[HISS] Gd2S3-type Sc2O3 (Pnma), (100) surface, 5.6 Å film: ionisation energy = 8.32 eV
[MACE-MPA-0 (machine-learned potential)] Ca3MgO4 (P4/mmm), neutral Ca vacancy defect (site 2 of 2), vs. pure elements, 32 atoms/cell: formation enthalpy = 7.35 eV